{"compound": "B2CoFe2", "space_group": "No. 127", "method": "r2SCAN", "mean Bader basin volume V_Bader of Fe [Å3]": 8.9, "mean Bader basin volume V_Bader of Co [Å3]": 9.9, "mean Bader basin volume V_Bader of B [Å3]": 7.8}
{"compound": "Y2Cu4AlSi3", "space_group": "P-4m2", "method": "r2SCAN", "absorption cross section per unit volume of a small sphere in water from 400 to 700 nm [μm²/μm³]": 14, "absorption cross section per unit volume of a small sphere in water from 700 to 1350 nm [μm²/μm³]": 7.8}